First-principles data

1. beta-cristobalite O2Si in I-42d, (110) face, 12.5 Å film: DFT-PBE electron affinity 4.48 eV; vs observed: O2Si (amorphous): electron affinity 0.9 eV (300 K, approximate)
2. Ga5InTe6 in Cm: PET-OMat-S+D3(BJ) (machine-learned potential) ΔHf -0.30 eV atom⁻¹
3. Si3Ge in Imm2, neutral Si interstitial, 32-atom cell: AM05 computed ε(lowest unoccupied) − ε(highest occupied) 0.000 eV
4. ordered Mg0.75Zn0.25S in P-1: HSE06@PBE computed Eg 2.73 eV
5. NiO3Sb in R3, neutral point defect V_Sb (site 1 of 2), 40-atom cell: r2SCAN+rVV10 computed widest band gap in the vicinity of the Fermi level 1.315 eV, computed ε(lowest unoccupied) − ε(highest occupied) 0.000 eV
6. S6Sn2V in C2/m: PBE+D3(BJ) net magnetization 0.12 Bohr magnetons per atom
7. SeZn, (110) slab, about 8 Å thick, with O for the outermost Se: DFT-HSE06 ionization potential (IP) 6.00 eV
8. CoGePdSi in P4mm, (110) face, 4.6 Å film: MACE-MPA-0 (machine-learned potential) surface energy σ 0.73 J m⁻²